Relaxed structures from a DFT study of these cases:
- perovskite SrHfO3 with 6 Sn for Hf in 8 formula units; one quasi-random cell, stress-free
- perovskite SrSnO3; stress-free

They can include metastable forms, forms that only their symmetry keeps from distorting, and reference structures, such as a clean host or a free molecule. Many lattices were held, and may come from another functional. Learned potentials proposed many of the starting structures, and made any amorphous part.

A crystal, started in the perovskite structure (HfSn3Sr4O12), relaxed in PBEsol with the lattice free:
{"group": "P-1", "cell": {"a": 8.087, "b": 8.102, "c": 8.116, "alpha": 89.68, "beta": 89.86, "gamma": 89.9}, "sites": [["Hf", "1e", 0.5, 0.5, 0], ["Hf", "1h", 0.5, 0.5, 0.5], ["O", "2i", 0.0389, 0.0351, 0.7496], ["O", "2i", 0.0395, 0.7501, 0.5359], ["O", "2i", 0.0403, 0.2491, 0.0348], ["O", "2i", 0.0416, 0.535, 0.2496], ["O", "2i", 0.2489, 0.5261, 0.9562], ["O", "2i", 0.2489, 0.4585, 0.5281], ["O", "2i", 0.2495, 0.9532, 0.0277], ["O", "2i", 0.2496, 0.0287, 0.4542], ["O", "2i", 0.4609, 0.0375, 0.7498], ["O", "2i", 0.4636, 0.5328, 0.2499], ["O", "2i", 0.4642, 0.2489, 0.0345], ["O", "2i", 0.4645, 0.7509, 0.5344], ["Sn", "1a", 0, 0, 0], ["Sn", "1b", 0, 0, 0.5], ["Sn", "1c", 0, 0.5, 0], ["Sn", "1d", 0.5, 0, 0], ["Sn", "1f", 0.5, 0, 0.5], ["Sn", "1g", 0, 0.5, 0.5], ["Sr", "2i", 0.2476, 0.2618, 0.7681], ["Sr", "2i", 0.2485, 0.2685, 0.2615], ["Sr", "2i", 0.2498, 0.7704, 0.7625], ["Sr", "2i", 0.251, 0.7627, 0.2696]]}

A crystal, started in the perovskite structure (HfSn3Sr4O12), relaxed in r2SCAN+rVV10 with the lattice free:
{"group": "P-1", "cell": {"a": 8.083, "b": 8.094, "c": 8.107, "alpha": 89.9, "beta": 89.9, "gamma": 89.93}, "sites": [["Hf", "1e", 0.5, 0.5, 0], ["Hf", "1h", 0.5, 0.5, 0.5], ["O", "2i", 0.0348, 0.0315, 0.7498], ["O", "2i", 0.0362, 0.7503, 0.5321], ["O", "2i", 0.0365, 0.2493, 0.0313], ["O", "2i", 0.0389, 0.5314, 0.2498], ["O", "2i", 0.2484, 0.4621, 0.5282], ["O", "2i", 0.2484, 0.5253, 0.9592], ["O", "2i", 0.2495, 0.9588, 0.0265], ["O", "2i", 0.2495, 0.0281, 0.4603], ["O", "2i", 0.4649, 0.5314, 0.25], ["O", "2i", 0.465, 0.035, 0.7499], ["O", "2i", 0.4668, 0.2484, 0.0326], ["O", "2i", 0.4668, 0.7515, 0.5326], ["Sn", "1a", 0, 0, 0], ["Sn", "1b", 0, 0, 0.5], ["Sn", "1c", 0, 0.5, 0], ["Sn", "1d", 0.5, 0, 0], ["Sn", "1f", 0.5, 0, 0.5], ["Sn", "1g", 0, 0.5, 0.5], ["Sr", "2i", 0.2475, 0.2592, 0.7648], ["Sr", "2i", 0.2482, 0.2645, 0.2598], ["Sr", "2i", 0.2492, 0.7672, 0.7605], ["Sr", "2i", 0.2502, 0.7615, 0.2661]]}

A crystal, started in the perovskite structure (HfSn3Sr4O12), relaxed in LDA with the lattice free:
{"group": "P-1", "cell": {"a": 8.012, "b": 8.028, "c": 8.042, "alpha": 89.66, "beta": 89.86, "gamma": 89.91}, "sites": [["Hf", "1e", 0.5, 0.5, 0], ["Hf", "1h", 0.5, 0.5, 0.5], ["O", "2i", 0.0389, 0.0353, 0.7496], ["O", "2i", 0.0402, 0.7501, 0.5359], ["O", "2i", 0.0409, 0.2491, 0.0349], ["O", "2i", 0.0427, 0.535, 0.2496], ["O", "2i", 0.2487, 0.5264, 0.9547], ["O", "2i", 0.2487, 0.4575, 0.5291], ["O", "2i", 0.2495, 0.9526, 0.0275], ["O", "2i", 0.2496, 0.0292, 0.4542], ["O", "2i", 0.4611, 0.0386, 0.7498], ["O", "2i", 0.462, 0.5342, 0.2499], ["O", "2i", 0.4635, 0.2487, 0.0356], ["O", "2i", 0.4638, 0.7511, 0.5356], ["Sn", "1a", 0, 0, 0], ["Sn", "1b", 0, 0, 0.5], ["Sn", "1c", 0, 0.5, 0], ["Sn", "1d", 0.5, 0, 0], ["Sn", "1f", 0.5, 0, 0.5], ["Sn", "1g", 0, 0.5, 0.5], ["Sr", "2i", 0.2476, 0.262, 0.769], ["Sr", "2i", 0.2485, 0.2695, 0.2621], ["Sr", "2i", 0.2497, 0.771, 0.7628], ["Sr", "2i", 0.2509, 0.7635, 0.2703]]}
